- LiC2Se2 in C2/m: DFT-PBEsol (remark: doubtful) lattice parameter β (conventional cell) 99.44 deg
- ordered In0.75Ga0.25P0.5As0.5 in C2: DFT-HSE06 lattice parameter β (conventional cell) 134.9 deg